DFT results

| Formula | Symmetry | System | Functional | Remark | Result |
|---|---|---|---|---|---|
| NiAg₃ | P4/mmm, tetragonal | - | LAK | doubtful | density of electronic states g(E) within roughly 0.2 eV on either side of the Fermi level 0.485 states/eV per atom |
| AlB2-type NbB2 | P6/mmm | - | DFT (PBEsol) | - | density of electronic states g(E) within roughly 0.2 eV on either side of the Fermi level 0.333 states/eV per atom; Fermi-surface average of vF 8.340 10⁵ m/s |
| LuRu₃Si₂ | P6/mmm, hexagonal | - | SCAN | doubtful | density of electronic states g(E) within roughly 0.2 eV on either side of the Fermi level 0.756 states/eV per atom |
| Ta3W2C5 | C2/m | -1.5% biaxial strain in the (001) plane | DFT (PBE) | - | density of electronic states g(E) within roughly 0.2 eV on either side of the Fermi level 0.360 states/eV per atom |